DFT results

gaseous benzotriazole / binary-encounter-Bethe (BEB) theory on Hartree-Fock orbitals with an ωB97M-V threshold (remark: not checked against measurements) / electron-impact TICS at 70 eV: 16.1 Å² / electron-impact TICS at 100 eV: 15.9 Å² / electron-impact TICS at 200 eV: 12.9 Å² / electron-impact TICS at 500 eV: 7.75 Å² / electron-impact TICS at 1000 eV: 4.74 Å²
gaseous WH3, name: tungsten trihydride / binary-encounter-Bethe (BEB) theory on Hartree-Fock orbitals with an ωB97M-V threshold (remark: not checked against measurements; Hartree-Fock's electronic state may differ from DFT's) / electron-impact TICS at 70 eV: 7.01 Å² / electron-impact TICS at 100 eV: 6.61 Å² / electron-impact TICS at 200 eV: 5.07 Å² / electron-impact TICS at 500 eV: 2.91 Å² / electron-impact TICS at 1000 eV: 1.75 Å²
gaseous SiHFI, name: fluoroiodosilyl radical / binary-encounter-Bethe (BEB) theory on Hartree-Fock orbitals with an ωB97M-V threshold (remark: not checked against measurements) / electron-impact TICS at 70 eV: 9.09 Å² / electron-impact TICS at 100 eV: 8.57 Å² / electron-impact TICS at 200 eV: 6.55 Å² / electron-impact TICS at 500 eV: 3.76 Å² / electron-impact TICS at 1000 eV: 2.26 Å²
gaseous Bi(SH)3, name: tris(sulfanyl)bismuth / binary-encounter-Bethe (BEB) theory on Hartree-Fock orbitals with an ωB97M-V threshold (remark: not checked against measurements) / electron-impact TICS at 70 eV: 16.4 Å² / electron-impact TICS at 100 eV: 15.2 Å² / electron-impact TICS at 200 eV: 11.2 Å² / electron-impact TICS at 500 eV: 6.17 Å² / electron-impact TICS at 1000 eV: 3.64 Å²
gaseous Hf(CH2SiMe3)Cl3, name: trichloro(trimethylsilylmethyl)hafnium / binary-encounter-Bethe (BEB) theory on Hartree-Fock orbitals with an ωB97M-V threshold (remark: not checked against measurements; Hartree-Fock's electronic state may differ from DFT's) / electron-impact TICS at 70 eV: 26.6 Å² / electron-impact TICS at 100 eV: 25.7 Å² / electron-impact TICS at 200 eV: 20.1 Å² / electron-impact TICS at 500 eV: 11.6 Å² / electron-impact TICS at 1000 eV: 6.99 Å²
gaseous RhH(CO), name: carbonylhydridorhodium / binary-encounter-Bethe (BEB) theory on Hartree-Fock orbitals with an ωB97M-V threshold (remark: not checked against measurements; Hartree-Fock's electronic state may differ from DFT's) / electron-impact TICS at 70 eV: 9.11 Å² / electron-impact TICS at 100 eV: 9.08 Å² / electron-impact TICS at 200 eV: 7.57 Å² / electron-impact TICS at 500 eV: 4.66 Å² / electron-impact TICS at 1000 eV: 2.88 Å²
gaseous AlMe2(GeH3), name: (germyl)dimethylaluminium / binary-encounter-Bethe (BEB) theory on Hartree-Fock orbitals with an ωB97M-V threshold (remark: not checked against measurements) / electron-impact TICS at 70 eV: 13.9 Å² / electron-impact TICS at 100 eV: 13.0 Å² / electron-impact TICS at 200 eV: 9.74 Å² / electron-impact TICS at 500 eV: 5.46 Å² / electron-impact TICS at 1000 eV: 3.25 Å²
gaseous MoO2(OEt), name: ethoxodioxomolybdenum / binary-encounter-Bethe (BEB) theory on Hartree-Fock orbitals with an ωB97M-V threshold (remark: not checked against measurements; Hartree-Fock's electronic state may differ from DFT's) / electron-impact TICS at 70 eV: 12.4 Å² / electron-impact TICS at 100 eV: 12.7 Å² / electron-impact TICS at 200 eV: 10.8 Å² / electron-impact TICS at 500 eV: 6.65 Å² / electron-impact TICS at 1000 eV: 4.12 Å²
gaseous GaMe2(vinyl), name: dimethyl(vinyl)gallium / binary-encounter-Bethe (BEB) theory on Hartree-Fock orbitals with an ωB97M-V threshold (remark: not checked against measurements) / electron-impact TICS at 70 eV: 13.9 Å² / electron-impact TICS at 100 eV: 13.5 Å² / electron-impact TICS at 200 eV: 10.8 Å² / electron-impact TICS at 500 eV: 6.45 Å² / electron-impact TICS at 1000 eV: 3.99 Å²
gaseous RhI, name: rhodium monoiodide / binary-encounter-Bethe (BEB) theory on Hartree-Fock orbitals with an ωB97M-V threshold (remark: not checked against measurements; its ionization threshold is unsure; Hartree-Fock's electronic state may differ from DFT's) / electron-impact TICS at 70 eV: 11.8 Å² / electron-impact TICS at 100 eV: 11.0 Å² / electron-impact TICS at 200 eV: 8.32 Å² / electron-impact TICS at 500 eV: 4.79 Å² / electron-impact TICS at 1000 eV: 2.88 Å²
gaseous SiH2F, name: fluorosilyl radical / binary-encounter-Bethe (BEB) theory on Hartree-Fock orbitals with an ωB97M-V threshold (remark: not checked against measurements) / electron-impact TICS at 70 eV: 4.64 Å² / electron-impact TICS at 100 eV: 4.55 Å² / electron-impact TICS at 200 eV: 3.68 Å² / electron-impact TICS at 500 eV: 2.21 Å² / electron-impact TICS at 1000 eV: 1.35 Å²
gaseous BMe3(NH3), name: amminetrimethylboron / binary-encounter-Bethe (BEB) theory on Hartree-Fock orbitals with an ωB97M-V threshold (remark: not checked against measurements) / electron-impact TICS at 70 eV: 14.8 Å² / electron-impact TICS at 100 eV: 14.3 Å² / electron-impact TICS at 200 eV: 11.2 Å² / electron-impact TICS at 500 eV: 6.48 Å² / electron-impact TICS at 1000 eV: 3.91 Å²
gaseous In(SH)3, name: tris(sulfanyl)indium / binary-encounter-Bethe (BEB) theory on Hartree-Fock orbitals with an ωB97M-V threshold (remark: not checked against measurements) / electron-impact TICS at 70 eV: 15.4 Å² / electron-impact TICS at 100 eV: 14.5 Å² / electron-impact TICS at 200 eV: 11.2 Å² / electron-impact TICS at 500 eV: 6.49 Å² / electron-impact TICS at 1000 eV: 3.93 Å²
gaseous PI3, name: phosphorus triiodide / binary-encounter-Bethe (BEB) theory on Hartree-Fock orbitals with an ωB97M-V threshold (remark: not checked against measurements) / electron-impact TICS at 70 eV: 18.4 Å² / electron-impact TICS at 100 eV: 16.8 Å² / electron-impact TICS at 200 eV: 12.1 Å² / electron-impact TICS at 500 eV: 6.59 Å² / electron-impact TICS at 1000 eV: 3.87 Å²
gaseous CoCl, name: cobalt monochloride / binary-encounter-Bethe (BEB) theory on Hartree-Fock orbitals with an ωB97M-V threshold (remark: not checked against measurements; its ionization threshold is unsure; Hartree-Fock's electronic state may differ from DFT's) / electron-impact TICS at 70 eV: 6.58 Å² / electron-impact TICS at 100 eV: 6.34 Å² / electron-impact TICS at 200 eV: 5.12 Å² / electron-impact TICS at 500 eV: 3.16 Å² / electron-impact TICS at 1000 eV: 1.98 Å²
gaseous TiCp2Me2, name: bis(cyclopentadienyl)dimethyltitanium / binary-encounter-Bethe (BEB) theory on Hartree-Fock orbitals with an ωB97M-V threshold (remark: not checked against measurements; Hartree-Fock's electronic state may differ from DFT's) / electron-impact TICS at 70 eV: 31.0 Å² / electron-impact TICS at 100 eV: 30.2 Å² / electron-impact TICS at 200 eV: 23.9 Å² / electron-impact TICS at 500 eV: 14.0 Å² / electron-impact TICS at 1000 eV: 8.50 Å²
gaseous SnO, name: tin monoxide / binary-encounter-Bethe (BEB) theory on Hartree-Fock orbitals with an ωB97M-V threshold (remark: not checked against measurements; its ionization threshold is unsure) / electron-impact TICS at 70 eV: 5.71 Å² / electron-impact TICS at 100 eV: 5.46 Å² / electron-impact TICS at 200 eV: 4.25 Å² / electron-impact TICS at 500 eV: 2.47 Å² / electron-impact TICS at 1000 eV: 1.49 Å²
gaseous Si(SiMe3)Cl3, name: trichloro(trimethylsilyl)silane / binary-encounter-Bethe (BEB) theory on Hartree-Fock orbitals with an ωB97M-V threshold (remark: not checked against measurements) / electron-impact TICS at 70 eV: 23.1 Å² / electron-impact TICS at 100 eV: 22.2 Å² / electron-impact TICS at 200 eV: 17.2 Å² / electron-impact TICS at 500 eV: 9.88 Å² / electron-impact TICS at 1000 eV: 5.92 Å²
gaseous GeCl2I2, name: dichlorodiiodogermane / binary-encounter-Bethe (BEB) theory on Hartree-Fock orbitals with an ωB97M-V threshold (remark: not checked against measurements) / electron-impact TICS at 70 eV: 18.3 Å² / electron-impact TICS at 100 eV: 17.1 Å² / electron-impact TICS at 200 eV: 12.7 Å² / electron-impact TICS at 500 eV: 7.08 Å² / electron-impact TICS at 1000 eV: 4.19 Å²
gaseous HfCp2(OH)2, name: bis(cyclopentadienyl)dihydroxohafnium / binary-encounter-Bethe (BEB) theory on Hartree-Fock orbitals with an ωB97M-V threshold (remark: not checked against measurements; Hartree-Fock's electronic state may differ from DFT's) / electron-impact TICS at 70 eV: 28.2 Å² / electron-impact TICS at 100 eV: 27.7 Å² / electron-impact TICS at 200 eV: 22.4 Å² / electron-impact TICS at 500 eV: 13.3 Å² / electron-impact TICS at 1000 eV: 8.13 Å²
gaseous RuCl2Br2, name: dibromodichlororuthenium / binary-encounter-Bethe (BEB) theory on Hartree-Fock orbitals with an ωB97M-V threshold (remark: not checked against measurements; Hartree-Fock's electronic state may differ from DFT's) / electron-impact TICS at 70 eV: 17.3 Å² / electron-impact TICS at 100 eV: 16.7 Å² / electron-impact TICS at 200 eV: 13.1 Å² / electron-impact TICS at 500 eV: 7.60 Å² / electron-impact TICS at 1000 eV: 4.58 Å²
gaseous GaCl, name: gallium monochloride / binary-encounter-Bethe (BEB) theory on Hartree-Fock orbitals with an ωB97M-V threshold (remark: not checked against measurements) / electron-impact TICS at 70 eV: 6.50 Å² / electron-impact TICS at 100 eV: 6.19 Å² / electron-impact TICS at 200 eV: 4.87 Å² / electron-impact TICS at 500 eV: 2.96 Å² / electron-impact TICS at 1000 eV: 1.86 Å²
gaseous SiF2(SMe), name: difluoro(methanethiolato)silicon / binary-encounter-Bethe (BEB) theory on Hartree-Fock orbitals with an ωB97M-V threshold (remark: not checked against measurements) / electron-impact TICS at 70 eV: 10.3 Å² / electron-impact TICS at 100 eV: 10.2 Å² / electron-impact TICS at 200 eV: 8.34 Å² / electron-impact TICS at 500 eV: 5.04 Å² / electron-impact TICS at 1000 eV: 3.10 Å²
gaseous IrH3, name: iridium trihydride / binary-encounter-Bethe (BEB) theory on Hartree-Fock orbitals with an ωB97M-V threshold (remark: not checked against measurements; its ionization threshold is unsure; Hartree-Fock's electronic state may differ from DFT's; may be too high, from the shift of the highest orbital) / electron-impact TICS at 70 eV: 9.12 Å² / electron-impact TICS at 100 eV: 8.69 Å² / electron-impact TICS at 200 eV: 6.79 Å² / electron-impact TICS at 500 eV: 3.97 Å² / electron-impact TICS at 1000 eV: 2.40 Å²